PBE run on Hf3ZrTi2N6 (Pm), C substituting for N (site 6 of 6), 1 in 12 finished: DOS near EF (about ±0.4 eV) = 0.353 states/eV per atom
PBEsol run on Zr₃O (R3̄c), O-site N (N_O), 1 in 8 finished: DOS near EF (about ±0.4 eV) = 0.625 states/eV per atom